Simulation summary

Crystal & Space group & Case & Functional & Remark & Result \\
\hline
amorphous HfO2 on monolayer WS2 & - & Hf atom (bonded to 6 O at 1.93 to 2.41 Å; 2.5 Å from the defect's centre; 6.1 Å into the amorphous HfO2 from the interface) at an O vacancy (charge +2; 4.2 Å into the amorphous HfO2 from the interface) in a stack & PBEsol ΔSCF on HSE06+D3(BJ) geometries & atoms' shifts narrowly missed their lab check; one small model of the interface; the frozen core made Hf's shifts 21% too large in test molecules & Hf 4f binding energy shift relative to the average inside the defect-free amorphous HfO$_{2}$ 0.42 eV; initial-state Hf 4f CLS vs. the mean line of the defect-free a-HfO$_{2}$ interior 0.39 eV; ΔBE(Hf 4f), final-state component, w.r.t. avg. BE inside defect-free a-HfO$_{2}$ 0.03 eV \\
NbSi$_{2}$ & P6$_{2}$22 & interstitial B (B$_{i}$) diffusion, fastest diffusion direction, in the (001) plane, p(B$_{2}$H$_{6}$) = p(H$_{2}$) = 1 bar, assuming a dilute solution and no compound formation & PBEsol + harmonic transition-state theory on rescaled r²SCAN geometries and vibrations & not checked against measurements; beyond the dilute limit, so only a formal value & log₁₀ of the permeability Φ (atoms m⁻¹ s⁻¹) at 400 °C 5.1; log₁₀ of the permeability Φ (atoms m⁻¹ s⁻¹) at 800 °C 13.7 \\
reaction of adsorbed CH$_{3}$CH$_{2}$OH with adsorbed Br to give adsorbed CH$_{3}$CH$_{2}$O and adsorbed HBr on Mo(110) pre-covered with 5.3 Br atoms per nm² & - & simulation cell of 1.12 nm² in the surface plane & r²SCAN+rVV10//rev-vdW-DF2 & not checked against measurements; the layer rearranges into a higher form than its reference, and a lower one may exist & ΔE$_{r}$ (each adsorbed species calculated separately) 0.84 eV \\
diamond-cubic Ge & - & F-In pair (F$_{i}$–In$_{Ge}$), ground-state configuration in each charge state & HSE06 hybrid DFT & - & hydrostatic strain-induced shift in formation energy for charge state q = 0 at ΔV/V = -1.5% 179 meV; hydrostatic strain-induced shift in formation energy for charge state q = 0 at ΔV/V = +1.5% -176 meV; E$_{f}$(ε) − E$_{f}$(0) for charge state q = 0, biaxial strain ε = -2% in the (001) plane, most favorable orientation 295 meV; strain-induced shift in formation energy for the lowest-energy defect orientation, uniaxial stress along [110], -1% strain, q = 0 51 meV \\
4H-CSi & - & Be-B pair (BeSi–BC), 4H polytype, charge 0, spin 1/2, on the hexagonal site of Si and the quasi-cubic site of C, about Cs symmetry, nucleus: B with 3 Si at 1.93 to 1.96 Å, part of the defect and with the most spin & r²SCAN on HSE06 geometries & this charge is never the stable one; probably depends on the cell's size & e²qQ/h for ¹¹B 5.14 MHz; net spin within the atom's Voronoi cell 0.118 electrons \\
monoclinic HfO$_{2}$ & - & Li-La pair (Li$_{i}$–La$_{Hf}$), ground-state configuration in each charge state & DD-r²SCAN & not checked against measurements & ΔV$_{rel}$ (q = +2, E$_{F}$ = E$_{V}$) 13.5 Å³; relaxation volume for q = +2, E$_{F}$ at the CBM 16.0 Å³ \\
W diffusion along the coincidence interface of Ru(0001) with bcc Ta(110) & - & coincidence lattice with 6:5 surface cells, θ = 19.5°, ε(Ta) = 0.2%, -1.8% & GGA-PBEsol & the same calculation in r2SCAN missed its lab check; an idealized interface; metastable, as the host can rebuild around the defect & diffusion activation energy along [2$\bar{1}$$\bar{1}$0], including any defect formation 4.29 eV; diffusion activation energy along [01$\bar{1}$0], including any defect formation 4.45 eV; change in diffusion activation energy from bulk to boundary (direction of lowest activation energy) -1.26 eV; E$_{a}$,gb(min) − E$_{a}$,bulk + ΔE$_{seg}$ -1.37 eV \\
amorphous SiO$_{2}$ with Si-CH$_{3}$ at a density of 4.1 nm⁻² & - & recoil ejection of Si(CH3) from the surface, 30.63 eV recoil of Si(CH$_{3}$) as a whole along the outward surface normal, 3 Si-O bonds to the surface, Si 2.25 Å below the highest atom, 1.45 nm² cell, 0 K, single trajectory, departing fragment = kicked atoms plus any ligands still attached, minus any atoms that broke away & r²SCAN molecular dynamics & a learned potential made the glass & perpendicular kinetic energy of the ejecting fragment, t = 42.14 fs 4.97 eV \\